Simulation summary

- amorphous SiO2 with 4.1 OH per nm², band of the bend of OH bonded to Si (the highest in wavenumber of 3 such; one mode per cell) at the reacting site before the step O-H* + SiMe3(OMe) → O-SiMe2(OMe)* + CH4, 1.5 nm² cell: rev-vdW-DF2 (remark: not checked against measurements; one small patch, and a learned potential made the glass) infrared intensity (per cell, field normal to the surface) 14 km/mol